DFT results

RPBE run on S diffusion along the coincidence interface of Cu(111) with C-terminated 3C-SiC(-1-1-1), commensurate 13:9 interface supercell, rotated 13.9°, SiC strained -1.4%/-1.4% (remark: the same calculation in r2SCAN missed its lab check; an idealized interface) finished: relative energy of substitutional S, referenced to the most stable S state there = 0.00 eV, ΔE(S_Cu–V_Cu) vs. the lowest-energy S configuration there = 0.37 eV